formula; case; theory; remark; result
the reaction Al(C2H5)2F* → Al(C2H5)F* + C2H5* on Al-terminated γ-TiAl(110); -; rev-vdW-DF2; -; "Al-C distance in the transition state (breaking bond) 2.56 Å; magnitude of the transition state's imaginary frequency (rigid slab) 81 cm-1; net Bader charge on the adsorbate in the transition state -1.17 e; zero-point correction to the forward barrier -0.01 eV"
reaction Al(C2H5)2(hfac)* → Al(C2H5)(hfac)* + C2H5* on Al-terminated θ-CuAl2(001); hfac: hexafluoroacetylacetonate; rev-vdW-DF2; the barrier may be too low, as DFT didn't follow the whole path; "Al-C distance in the transition state (breaking bond) 2.52 Å; magnitude of the transition state's imaginary frequency (rigid slab) 79 cm-1; net Bader charge on the adsorbate in the transition state -2.14 e; zero-point correction to the forward barrier -0.03 eV"
AlH(CH3)2Cl* + ScCl2* -> AlH(CH3)Cl* + Sc(CH3)Cl2* on Al/Sc-terminated Al3Sc (111); -; rev-vdW-DF2; "the saddle is only one stage's, and another may be higher; the barrier may be too low, as DFT didn't follow the whole path; DFT didn't follow the whole path"; "Al-C distance in the transition state (breaking bond) 2.91 Å; C-Sc distance in the transition state (forming bond) 2.32 Å; magnitude of the transition state's imaginary frequency (rigid slab) 70 cm-1; net Bader charge on the adsorbate in the transition state -1.01 e; zero-point correction to the forward barrier -0.01 eV"
formation of Al* and CH3CH(CH2)CH3* from Al(CH3CH(CH2)CH3)* over the Al-terminated (110) facet of Al3Ta; -; rev-vdW-DF2; -; "Al-C distance in the transition state (breaking bond) 2.15 Å; magnitude of the transition state's imaginary frequency (rigid slab) 58 cm-1; net Bader charge on the adsorbate in the transition state -0.31 e; zero-point correction to the forward barrier -0.03 eV"
step Al(Me-amd)(C2H5)_ad → Al(Me-amd)_ad + C2H5_ad on the Al/Ni-terminated NiAl(110) slab; Me-amd: N,N'-dimethylacetamidinate; rev-vdW-DF2; -; "Al-C distance in the transition state (breaking bond) 2.70 Å; magnitude of the transition state's imaginary frequency (rigid slab) 108 cm-1; net Bader charge on the adsorbate in the transition state 0.38 e; zero-point correction to the forward barrier -0.03 eV"
reaction Al(CH3)(Cp)* → Al(Cp)* + CH3* on Al-terminated RuAl(100); -; rev-vdW-DF2; the saddle has no imaginary mode on a rigid slab; "Al-C distance in the transition state (breaking bond) 2.87 Å; net Bader charge on the adsorbate in the transition state 0.06 e; zero-point correction to the forward barrier 0.06 eV"
elementary step Al(CH3CH(CH2)CH3)(Cp)* → Al(CH3CH(CH2)CH3)* + (Cp)* on the mixed Al/Ir termination of IrAl(110); -; rev-vdW-DF2; the saddle is mainly another motion than the bond's breaking; "Al-C distance in the transition state (breaking bond) 3.35 Å; magnitude of the transition state's imaginary frequency (rigid slab) 121 cm-1; net Bader charge on the adsorbate in the transition state 0.71 e; zero-point correction to the forward barrier -0.03 eV"
the reaction Al(N(CH3)2)(CH3)* → Al(N(CH3)2)* + CH3* on Mo(110); -; rev-vdW-DF2; -; "Al-C distance in the transition state (breaking bond) 2.40 Å; magnitude of the transition state's imaginary frequency (rigid slab) 145 cm-1; net Bader charge on the adsorbate in the transition state -0.17 e; zero-point correction to the forward barrier -0.02 eV"
breakdown of Al(CH2CHCH2)Cl already adsorbed on Al/Co-terminated CoAl(110) into AlCl* and CH2CHCH2*; -; rev-vdW-DF2; -; "Al-C distance in the transition state (breaking bond) 3.23 Å; magnitude of the transition state's imaginary frequency (rigid slab) 58 cm-1; net Bader charge on the adsorbate in the transition state -0.07 e; zero-point correction to the forward barrier -0.04 eV"
breakdown of Al(C2H5)2Cl already adsorbed on Al/Rh-terminated RhAl(110) into Al(C2H5)Cl* and C2H5*; -; rev-vdW-DF2; -; "Al-C distance in the transition state (breaking bond) 2.54 Å; magnitude of the transition state's imaginary frequency (rigid slab) 101 cm-1; net Bader charge on the adsorbate in the transition state -0.05 e; zero-point correction to the forward barrier -0.06 eV"
the reaction Al(CH3)2ClI* → Al(CH3)ClI* + CH3* on Al-terminated Al3Ti(110); -; rev-vdW-DF2; further bonds break past the saddle; "Al-C distance in the transition state (breaking bond) 3.85 Å; magnitude of the transition state's imaginary frequency (rigid slab) 81 cm-1; net Bader charge on the adsorbate in the transition state -0.77 e; zero-point correction to the forward barrier -0.02 eV"
the reaction Al(hfac)(CH3)* → Al(hfac)* + CH3* on Ru(0001); hfac: hexafluoroacetylacetonate; rev-vdW-DF2; -; "Al-C distance in the transition state (breaking bond) 2.46 Å; magnitude of the transition state's imaginary frequency (rigid slab) 205 cm-1; net Bader charge on the adsorbate in the transition state -0.29 e; zero-point correction to the forward barrier -0.05 eV"